tetragonal ordered ZrIn<sub>0.5</sub>Al<sub>0.5</sub> [No. 123], cadmium at the aluminum position (Cd<sub>Al</sub>), site fraction 1/8; r2SCAN+SOC; ΔE<sub>sub</sub> 0.9 eV